First-principles data

hexagonal HfS2 (P63mc)
functional: DFT (r2SCAN)
high-frequency dielectric constant ε∞ (r2SCAN): 7.31
experimental value: HfS2 (CdI2 type, P-3m1): electronic permittivity 6.2 (in the basal plane, 298 K, infrared reflectance)

tetragonal Nb2Si2Y (P4/mbm)
functional: DFT (r2SCAN)
volumetric mass density: 6.22 g cm⁻³
energy relative to the most stable decomposition products: 188 meV atom⁻¹
cohesive energy: 5.85 eV atom⁻¹
DOS(EF): 0.46 per eV per atom

hexagonal CCdFO3Rb (P-6m2)
functional: DFT (r2SCAN)
magnetization M: 0.0 Bohr magnetons per atom

monoclinic K6O5 (C2/m)
functional: DFT (PBE)
magnetization M: 0.0 Bohr magnetons per atom

orthorhombic MnSi6Ti2 (C222)
functional: DFT (r2SCAN)
E_form: -0.4 eV atom⁻¹

trigonal BaBe2P2 (P-3m1)
functional: DFT (PBE)
volumetric mass density: 3.84 g cm⁻³
cohesive energy: 3.87 eV atom⁻¹

trigonal F6LiPdRh (P-31c)
functional: DFT (PBE)
magnetization M: 0.0 Bohr magnetons per atom

hexagonal As2Cu3GeMn3 (P-62m)
functional: DFT (r2SCAN)
volumetric mass density: 7.19 g cm⁻³
cohesive energy: 3.64 eV atom⁻¹
DOS(EF): 0.23 per eV per atom

rhombohedral Cd3MgNaP3 (R3m)
functional: DFT (r2SCAN)
E_form: -0.4 eV atom⁻¹

YTh2SiN5 (Ccce)
functional: DFT (r2SCAN)
magnetization M: 0.0 Bohr magnetons per atom

hexagonal Ca2Sn (P-62m)
functional: the RPA on formation and cohesion (on PBEsol's orbitals)
RPA cohesive energy: 2.70 eV atom⁻¹

half-Heusler CoMnSb (F-43m)
functional: DFT (PBE)
largest local moment: 3.14 μ_B
saturation magnetization: 0.71 T
absolute spin polarisation at the Fermi level: 97 %
E(lowest non-FM order) − E(FM): 116 meV per magnetic atom
experimental value: saturation moment per atom 1.33 μB (C1b)

hexagonal AsHgK (P63/mmc)
functional: DFT (r2SCAN)
bulk modulus B: 30 GPa

BaLu2Si2 (P-3m1)
functional: DFT (r2SCAN)
magnetization M: 0.0 Bohr magnetons per atom

hexagonal Br3CsMg (P63/mmc)
functional: HSEsol
E_form: -1.8 eV atom⁻¹

monoclinic CuF4Mn (C2/m)
functional: DFT (r2SCAN)
volumetric mass density: 4.42 g cm⁻³
energy relative to the most stable decomposition products: -17 meV atom⁻¹
cohesive energy: 4.15 eV atom⁻¹

triclinic HfNSSb (P-1)
functional: DFT (PBE)
E_form: -1.0 eV atom⁻¹

monoclinic AgCrF6Pd (Cm)
functional: r²SCAN+U
volumetric mass density: 5.06 g cm⁻³
energy relative to the most stable decomposition products: 36 meV atom⁻¹

orthorhombic Ca2CoO5V (Ima2)
functional: r²SCAN+U
calculated minimum direct band gap: 1.17 eV

LuNi4Si (Cmmm)
functional: DFT (r2SCAN)
volume: 13 Å^3/atom

MgGeTeO6 (P312)
functional: DFT (PBE)
E_form: -1.6 eV atom⁻¹

triclinic Ca5NiZn4 (P-1)
functional: DFT (r2SCAN)
volume: 25 Å^3/atom

CsZnBrCl3 (P1)
functional: DFT (r2SCAN)
volumetric mass density: 2.97 g cm⁻³
energy relative to the most stable decomposition products: 22 meV atom⁻¹
cohesive energy: 2.69 eV atom⁻¹

rhombohedral Co4NiSc2Zn3 (R-3m)
functional: DFT (r2SCAN)
volumetric mass density: 7.30 g cm⁻³
energy relative to the most stable decomposition products: 144 meV atom⁻¹
cohesive energy: 3.73 eV atom⁻¹
DOS(EF): 0.45 per eV per atom

triclinic CoFe3O6 (P-1)
functional: r²SCAN+U
calculated band-gap energy: 1.3 eV

Li2AgP (P63/mmc)
functional: hybrid DFT (HSE06)
calculated band-gap energy: 0.0 eV

orthorhombic Br4CrTl2 (Cmce)
functional: r²SCAN+rVV10
volumetric mass density: 5.91 g cm⁻³
energy relative to the most stable decomposition products: 21 meV atom⁻¹
cohesive energy: 3.01 eV atom⁻¹

tetragonal BCa2N3Sr (P4/mmm)
functional: hybrid DFT (HSE06)
calculated minimum direct band gap: 0.92 eV

monoclinic As4Hf3P2S6 (C2/m)
functional: r²SCAN+rVV10
E_form: -1.1 eV atom⁻¹

AgRuF6 (R-3)
functional: DFT (PBE)
calculated minimum direct band gap: 0.93 eV

hexagonal B2CeIr3 (P6/mmm)
functional: DFT (PBE)
bulk modulus B: 244 GPa

tetragonal MgO4TiV (P4122)
functional: DFT (r2SCAN)
magnetization M: 0.0 Bohr magnetons per atom